DFT-PBE run on orthorhombic AlGaIn₂N₄ (Aem2, #39) finished: ΔE vs. I4̄ order = 8.337 meV atom⁻¹
DFT-PBE run on Ag2InAlSe4 (Aem2) (remark: doubtful: it includes the strain energy of another functional's geometry) finished: ΔE vs. I4̄ order = 32.36 meV atom⁻¹
PBEsol+D3(BJ) run on AgCuIn2Se4 (Ama2) (remark: doubtful: it includes the strain energy of another functional's geometry) finished: ΔE vs. I4̄ order = 38.88 meV atom⁻¹
PBE+D3 run on ZnIn2Se4 (Ama2) (remark: doubtful: it includes the strain energy of another functional's geometry) finished: ΔE vs. I4̄ order = 17.79 meV atom⁻¹
DFT-PBEsol run on orthorhombic CdIn₂Se₄ (Fmm2, #42) finished: ΔE vs. I4̄ order = 1.057 meV atom⁻¹
DFT (LDA) run on orthorhombic AlCuSe₄Si (Aem2, #39) (remark: doubtful: it includes the strain energy of another functional's geometry) finished: ΔE vs. I4̄ order = 107.6 meV atom⁻¹
DFT-PBEsol run on tetragonal Mg₂N₄SiSn (I4̄2m, #121) finished: ΔE vs. I4̄ order = 25.52 meV atom⁻¹
DFT-PBE run on tetragonal Ga₂S₄Zn (I4̄2m, #121) finished: ΔE vs. I4̄ order = 7.189 meV atom⁻¹
DFT-PBEsol run on orthorhombic In₂S₄Zn (Fmm2, #42) finished: ΔE vs. I4̄ order = -0.535 meV atom⁻¹
revTPSS run on orthorhombic HgIn₂Te₄ (Ama2, #40) (remark: doubtful: it includes the strain energy of another functional's geometry) finished: ΔE vs. I4̄ order = 12.38 meV atom⁻¹
SevenNet-l3i5+D3(BJ) (machine-learned potential) run on Ag2GaAlS4 (Fmm2) finished: ΔE vs. I4̄ order = 23.02 meV atom⁻¹
LAK run on triclinic As₄Cd₂GeSn (P1, #1) (remark: doubtful: it includes the strain energy of another functional's geometry) finished: ΔE vs. I4̄ order = 61.55 meV atom⁻¹
PBE+D3(BJ) run on orthorhombic As₂Ga₄NP (Fmm2, #42) (remark: doubtful: it includes the strain energy of another functional's geometry) finished: ΔE vs. I4̄ order = 23.84 meV atom⁻¹